DFT results

DFT (r2SCAN) run on AgTaO3 [Pm-3m] finished: K0 = 227 GPa
DFT (r2SCAN) run on TbLi3P2 [P-3m1, no. 164] finished: K0 = 66 GPa
DFT (r2SCAN) run on Cu3PtHo4 [Pm, no. 6] finished: K0 = 85 GPa
r2SCAN+rVV10 run on half-Heusler PdYSb finished: K0 = 99 GPa
r2SCAN+rVV10 run on GeTeS [P2_1/c, no. 14] finished: K0 = 18 GPa
r2SCAN+rVV10 run on GaZn2AgTe4 [Cm, no. 8] finished: K0 = 48 GPa
DFT (r2SCAN) run on Fe13Mn3 [Amm2, no. 38] finished: K0 = 133 GPa
DFT (r2SCAN) run on Y4Sr3O9 [R32, no. 155] finished: K0 = 118 GPa